{"compound": "Pb3InZr5", "space_group": "P63/mcm", "system": "Na at the Zr position (NaZr) (7-fold site), 1-in-20 replacement", "method": "r²SCAN", "ΔE_sub [eV]": 1.29}
{"compound": "Au3Ag2In2", "space_group": "P-1", "system": "(001) surface, 19.8 Å film", "method": "WC", "work function φ [eV]": 3.96}